{"compound": "Ca5Ga2P6", "space_group": "Pbam", "method": "HSE06", "calculated band gap [eV]": 0.9}
{"compound": "Tl2CdZnF6", "space_group": "P4/mmm", "method": "r2SCAN", "effective mass of electrons in the (001) plane [mₑ]": 0.72, "effective electron mass in the c direction [mₑ]": 0.35}
{"compound": "SrMgAl2", "space_group": "Cmcm", "method": "r2SCAN", "spectral width of the hyperbolic regime [eV]": 0.00, "mean imaginary part of the interband dielectric function from 800 to 2500 nm": 38}
{"compound": "NaRuO3", "space_group": "R-3", "method": "HSE06", "calculated direct band gap [eV]": 2.34}
{"compound": "Ag2GaSnSe4", "space_group": "I-4", "method": "r2SCAN+rVV10", "V/N [Å^3/atom]": 27}
{"compound": "Bi2NiGaO6", "space_group": "R3", "method": "r2SCAN+U", "m_e* [mₑ]": 4.00}
{"compound": "Ba3In2Ga4", "space_group": "P3m1", "method": "r2SCAN", "closest Ga–Ga contact distance [Å]": 2.66, "shortest In–Ga distance [Å]": 2.66, "closest In–In contact distance [Å]": 2.70, "shortest Ba–Ga distance [Å]": 3.60}
{"compound": "Zr3Tc2Al", "space_group": "P4/mmm", "method": "r2SCAN", "400–700 nm absorption cross section per volume of a sphere in water in the small-particle limit [μm²/μm³]": 7.6, "700–1350 nm absorption cross section per volume of a sphere in water in the small-particle limit [μm²/μm³]": 4.2}
{"compound": "CoCr3(PO4)4", "space_group": "Pm", "method": "r2SCAN+U", "bulk elastic modulus [GPa]": 84}
{"compound": "Rb2VTe2S", "space_group": "P-1", "method": "r2SCAN+rVV10", "E_above_hull [meV atom⁻¹]": 68, "cohesive energy (E_coh) [eV/atom]": 3.51, "ρ [g/cm³]": 3.84, "ΔH_f (incl. SOC) [eV/atom]": -1.064}
{"compound": "Ti3VRh12", "space_group": "P4/mmm", "method": "r2SCAN", "V/N [Å^3/atom]": 14}
{"compound": "ordered FrI0.25Br0.75", "space_group": "Cmmm", "method": "r2SCAN+rVV10", "V/N [Å^3/atom]": 52}
{"compound": "V14WRu", "space_group": "Cmmm", "system": "Ru-99 Moessbauer spectrometry", "method": "r2SCAN", "isomer shift (IS) at the Ru site relative to Ru metal [mm/s]": 0.23, "electric quadrupole interaction parameter eQV_zz for ruthenium [mm/s]": -0.12, "main component V_zz of the EFG tensor at Ru [×10²¹ V/m²]": -1.52, "asymmetry parameter of the electric field gradient at Ru": 0.76}
{"compound": "Ba3Zn2In3", "space_group": "Cmcm", "method": "r2SCAN", "Ba 5p electron count per atom (filled states)": 6.0, "occupied Ba 5p band centre relative to E_F [eV]": -14.14, "Zn 3d electron count per atom (filled states)": 10, "occupied Zn 3d band centre relative to E_F [eV]": -7.27, "In 5s electron count per atom (filled states)": 1.6, "occupied In 5s band centre relative to E_F [eV]": -5.09}
{"compound": "CoTi5N6", "space_group": "C2/m", "method": "r2SCAN", "average Bader volume per Co atom [Å³]": 8.8, "average Bader volume per Ti atom [Å³]": 7.5, "average Bader volume per N atom [Å³]": 11.1}
{"compound": "Ni4GaGe", "space_group": "Pmc2_1", "method": "r2SCAN", "worst-axis ρ_0λ [×10⁻¹⁶ Ω m²]": 30.0}
{"compound": "Tl3UNp2S6", "space_group": "C2/m", "method": "r2SCAN+rVV10", "Np 6d electron count per atom (filled states)": 1.9, "Np 5f electron count per atom (filled states)": 4.2, "occupied Np 5f band centre relative to the VBM [eV]": -1.06, "S 3p electron count per atom (filled states)": 4.5, "occupied S 3p band centre relative to the VBM [eV]": -3.81}
{"compound": "Ti6ZnSb2", "space_group": "P-62m", "method": "r2SCAN", "⟨q_Bader⟩(Ti) [e]": 0.98, "⟨q_Bader⟩(Zn) [e]": -2.08, "⟨q_Bader⟩(Sb) [e]": -1.89}
{"compound": "Rb2K2RhO4", "space_group": "C2/m", "method": "r2SCAN", "O 2p electron count per atom (filled states)": 5.1, "occupied O 2p band centre relative to the VBM [eV]": -1.97}
{"compound": "SrAg3F12", "space_group": "R-3c", "method": "r2SCAN", "μ_Ag [μB]": 0.06}
{"compound": "Tm3Au3Sb4", "space_group": "I-43d", "method": "r2SCAN", "Tm 5d electron count per atom (filled states)": 2.1, "occupied Tm 5d band centre relative to the VBM [eV]": -2.75, "Au 5d electron count per atom (filled states)": 9.6, "occupied Au 5d band centre relative to the VBM [eV]": -5.36, "Sb 5s electron count per atom (filled states)": 1.6, "occupied Sb 5s band centre relative to the VBM [eV]": -9.29}
{"compound": "C24H44Cu2O10", "space_group": "P-1", "method": "r2SCAN+rVV10", "elastic stiffness constant C11 [GPa]": 22.7, "elastic stiffness constant C12 [GPa]": 7.1, "elastic stiffness constant C13 [GPa]": 6.2, "elastic stiffness constant C22 [GPa]": 15.4, "elastic stiffness constant C23 [GPa]": 4.0, "elastic stiffness constant C33 [GPa]": 11.0}
{"compound": "TiPd4In3", "space_group": "P4/mmm", "method": "r2SCAN", "⟨q_Bader⟩(Ti) [e]": 1.51, "⟨q_Bader⟩(Pd) [e]": -0.78, "⟨q_Bader⟩(In) [e]": 0.54}
{"compound": "Nb5S2", "space_group": "C2/c", "method": "r2SCAN", "DOS(E_F) [per eV per atom]": 0.68}